O2PbSn [P4/nmm], 2D slab, 4 monolayers
functional: revPBE+D3(BJ)
ionization potential: 4.61 eV